At the LDA level, monoclinic CoCr2Se4 (C2/m) (remark: doubtful) shows a density of states within about 0.2 eV of the Fermi level of 0.806 states/eV per atom, a spin polarisation near the Fermi level of 26.16 % and a largest spin moment on one atom of 2.459 μB.
According to WC, Ga5N4P (I-4m2) (+0.5% biaxial strain in the (001) plane) has a density of states within about 0.2 eV of the Fermi level of 0.044 states/eV per atom.